Simulation summary

We ran GGA-PBE on Ga2 La1 O6 Y1 [Fm-3m] (remark: doubtful: it includes the strain energy of another functional's geometry) and found that its formation energy is -2.4 eV/atom.
When ZrSiO4 [P-6m2] is calculated with HSE, the theoretical smallest direct gap is 6.356 eV.
Experiment gives CdSnO3 (ilmenite, R-3) at ambient pressure a band gap of 3.07 eV. We ran HSE06@PBE on ilmenite CdSnO3 [R-3] (at 3 GPa) and found that its theoretical band gap is 2.9 eV.
When hexagonal MoP is calculated with RPBE, the formation energy is -0.6 eV/atom.